compound, case, theory, remark, lattice constant along the armchair axis [Å], lattice constant along the zigzag axis [Å], thickness between its outer atomic planes [Å], polar displacement of the metals along the armchair axis [Å], in-plane 2D polarization [pC/m], effective charge of a metal atom over its polar displacement [e]
1L-GeSe in the SnS-type phase, "zigzag strain: +4%, armchair axis: fixed, ions relaxed, initial structure: polar", r²SCAN, not checked against measurements, 4.753, 3.903, 2.59, 0.671, 474, 4.1